ωB97M-V//r2SCAN+rVV10 predicts that CH₄(ads) on bare β-phase Si₃N₄(0001) (coverage 0.67 per nm², reacted: split into CH3 (on Si) and H (on N), 1 C-H bond opened) (remark: not checked against measurements; the surface is metastable, as it has a lower form; other products may be lower) has an adsorption energy of the reacted state relative to the gas-phase molecule (negative if exothermic) of -1.92 eV. rev-vdW-DF2 gives SiMeCl3 adsorbed on bare Mo(110) (coverage 0.89 per nm², reacted: split into SiCH3 (on Mo) and 3 × Cl (on Mo), 3 Si-Cl bonds opened) (remark: the same calculation in r2SCAN+rVV10 missed its lab check; other products may be lower) an adsorption energy of the reacted state relative to the gas-phase molecule (negative if exothermic) of -5.31 eV. RPBE gives H₂S adsorbed on W(110)-(2×1)-O with 0.5 ML O in threefold hollows (coverage 0.88 per nm², reacted: split into SH (on W) and H (on W), 1 S-H bond opened) (remark: not checked against measurements; other products may be lower) an adsorption energy of the reacted state relative to the gas-phase molecule (negative if exothermic) of -1.22 eV. HSE06-D3//r2SCAN+rVV10 gives tBuNH2 adsorbed on Si(100)-(2×1), with one Cl on each dimer atom (coverage 0.85 per nm², reacted: its N on 1 Si, Cl came loose from the slab, and in the surface 1 Si-Cl bond opened) (remark: not checked against measurements; other products may be lower) an adsorption energy of the reacted state relative to the gas-phase molecule (negative if exothermic) of -0.38 eV.